| Compound | Space group | System | Theory | Remark | Result |
|---|---|---|---|---|---|
| Pb$_{3}$Ca$_{5}$ | P6$_{3}$/mcm | at the r2SCAN equilibrium geometry | r²SCAN+SOC | - | average carrier speed at the Fermi level 1.74 ×10⁵ m/s |
| single Ir adatom on the Si-terminated surface of the MnP-type IrSi(011) slab | - | unreconstructed, termination with the lowest surface energy | PBEsol + transition-state theory with r²SCAN vibrations | the same calculation in r2SCAN missed its lab check on pure metals' adatoms; the perfect crystal would probably distort at 0 K; the crystal distorts easily, so it may depend on the cell | log10 of the defect diffusivity perpendicular to [100] in cm²/s at 300 °C -15.6 |